ωB97X-D3(BJ) predicts that the transition state of the gas-phase reaction Si(CH3)2(N(CH3)2)2 + SiF(OSiH3)3 → SiF(CH3)2(N(CH3)2) + Si(OSiH3)3(N(CH3)2) (singlet path; second reactant: a molecular model of a fluoride; surface modeled: silica) has an absolute value of the imaginary frequency of 119 1/cm and an overall charge on the first reactant's atoms by Hirshfeld (stockholder) partitioning of 0.14 e. ωB97X-D3(BJ) gives the saddle point for the gas-phase Al(CH3)3 + HCl → Al(CH3)2Cl + CH4 protonolysis reaction (on the singlet potential energy surface) an absolute value of the imaginary frequency of 574 1/cm and an overall charge on the first reactant's atoms by Hirshfeld (stockholder) partitioning of -0.04 e. ωB97X-D3(BJ) gives the transition structure for formation of SnH(CH3)3 and AlH2(CH3) via gas-phase ligand exchange of Sn(CH3)4 with AlH3 (on the singlet potential energy surface) an absolute value of the imaginary frequency of 188 1/cm, a length of the additional Sn-Al bond between the two reactants of 2.87 angstrom, an order of the additional tin-aluminum bond between the two reacting species from Mayer analysis of 0.26 and an overall charge on the first reactant's atoms by Hirshfeld (stockholder) partitioning of 0.19 e. ωB97X-D3(BJ) predicts that the transition state of the gas-phase protolysis MoH2Cp2 + CH3OH → MoH(CH3O)Cp2 + H2 (on the singlet potential energy surface) has an absolute value of the imaginary frequency of 1397 1/cm, a length of the additional Mo-H bond between the two reactants of 2.43 angstrom, an order of the additional molybdenum-hydrogen bond between the two reacting species from Mayer analysis of 0.14 and an overall charge on the first reactant's atoms by Hirshfeld (stockholder) partitioning of 0.27 e. ωB97X-D3(BJ) gives the transition state for HF + cyclo[CH2SiH2CH2SiH2] → CH3SiH2CH2SiH2F in the gas phase (singlet path; second reactant: a molecular model of a carbosilane ring of two Si; surface modeled: a low-k organosilicate) an absolute value of the imaginary frequency of 961 1/cm, a length of the additional H-Si bond between the two reactants of 1.84 angstrom, an order of the additional hydrogen-silicon bond between the two reacting species from Mayer analysis of 0.15 and an overall charge on the first reactant's atoms by Hirshfeld (stockholder) partitioning of -0.12 e. ωB97X-D3(BJ) predicts that the transition state of the gas-phase silylation SiH3N(CH3)2 + SiH2Cl2 → CH3N(CH3)SiH2SiHCl2 + H2 (singlet path) has an absolute value of the imaginary frequency of 1135 1/cm, a length of the additional Si-H bond between the two reactants of 1.75 angstrom, an order of the additional silicon-hydrogen bond between the two reacting species from Mayer analysis of 0.19 and an overall charge on the first reactant's atoms by Hirshfeld (stockholder) partitioning of 0.07 e. ωB97X-D3(BJ) predicts that the NbF5 + H → NbF4 + HF abstraction transition state in the gas phase (on the S = 1/2 spin surface) has an absolute value of the imaginary frequency of 707 1/cm, a length of the additional Nb-H bond between the two reactants of 1.94 angstrom, an order of the additional niobium-hydrogen bond between the two reacting species from Mayer analysis of 0.51, an overall charge on the first reactant's atoms by Hirshfeld (stockholder) partitioning of -0.08 e and an α minus β electron population on the first reactant's atoms of 0.64. ωB97X-D3(BJ) gives the transition state of the gas-phase oxidative addition Ir(acac)(CO) + CH3CH2I → Ir(C2H5)(acac)I(CO) (singlet path; acac: acetylacetonate) an absolute value of the imaginary frequency of 364 1/cm and an overall charge on the first reactant's atoms by Hirshfeld (stockholder) partitioning of -0.18 e. ωB97X-D3(BJ) predicts that the transition state of the gas-phase reaction HfCp2Cl2 + HOSiH2OSiH2OH → Hf(OSiH2OSiH2OH)Cp2Cl + HCl (singlet path; second reactant: a molecular model of a pair of neighbouring silanols; surface modeled: silica) has an absolute value of the imaginary frequency of 77 1/cm and an overall charge on the first reactant's atoms by Hirshfeld (stockholder) partitioning of 0.04 e. ωB97X-D3(BJ) predicts that the transition state of the gas-phase protolysis Ru(C2H5)Cp(CO)2 + CH3OH → Ru(CH3O)Cp(CO)2 + C2H6 (on the singlet potential energy surface) has an absolute value of the imaginary frequency of 1031 1/cm, a length of the additional Ru-H bond between the two reactants of 1.86 angstrom, an order of the additional ruthenium-hydrogen bond between the two reacting species from Mayer analysis of 0.17 and an overall charge on the first reactant's atoms by Hirshfeld (stockholder) partitioning of 0.20 e. ωB97X-D3(BJ) predicts that the gas-phase protolysis transition state [WCl5···(CH3)2NNH2]‡ leading to W(CH3N(CH3)NH)Cl4 + HCl (on the S = 1/2 spin surface) has an absolute value of the imaginary frequency of 890 1/cm, an overall charge on the first reactant's atoms by Hirshfeld (stockholder) partitioning of -0.34 e and an α minus β electron population on the first reactant's atoms of 0.97. ωB97X-D3(BJ) predicts that the transition structure for formation of AlHCl2 and SiCl(CH3)3 via gas-phase ligand exchange of AlCl3 with SiH(CH3)3 (on the singlet potential energy surface) has an absolute value of the imaginary frequency of 186 1/cm, a length of the additional Al-Si bond between the two reactants of 2.96 angstrom, an order of the additional aluminum-silicon bond between the two reacting species from Mayer analysis of 0.17 and an overall charge on the first reactant's atoms by Hirshfeld (stockholder) partitioning of -0.16 e. ωB97X-D3(BJ) gives the transition state of the gas-phase ligand exchange MoO2I2 + Zn(C2H5)2 → MoO2(C2H5)I + Zn(C2H5)I (singlet path) an absolute value of the imaginary frequency of 101 1/cm and an overall charge on the first reactant's atoms by Hirshfeld (stockholder) partitioning of 0.03 e. ωB97X-D3(BJ) predicts that the transition structure for formation of TiBr3Cl and BBrCl2 via gas-phase ligand exchange of TiBr4 with BCl3 (singlet pathway, elementary step 1 of 2) has an absolute value of the imaginary frequency of 114 1/cm and an overall charge on the first reactant's atoms by Hirshfeld (stockholder) partitioning of 0.04 e. ωB97X-D3(BJ) predicts that the transition state of the gas-phase reaction MoO2Br2 + SiH(OSiH3)3 → MoH(O)2Br + SiBr(OSiH3)3 (singlet path; second reactant: a molecular model of a hydride; surface modeled: silica) has an absolute value of the imaginary frequency of 135 1/cm, a length of the additional Mo-Si bond between the two reactants of 3.21 angstrom, an order of the additional molybdenum-silicon bond between the two reacting species from Mayer analysis of 0.15 and an overall charge on the first reactant's atoms by Hirshfeld (stockholder) partitioning of -0.03 e. ωB97X-D3(BJ) gives the transition state of the gas-phase ligand exchange Ru(Me-amd)2(CO)2 + Al(CH3)3 → Ru(Me-amd)(CH3)(CO)2 + Al(Me-amd)(CH3)2 (singlet path, step 2 of 2; Me-amd: N,N'-dimethylacetamidinate) an absolute value of the imaginary frequency of 102 1/cm and an overall charge on the first reactant's atoms by Hirshfeld (stockholder) partitioning of 0.10 e.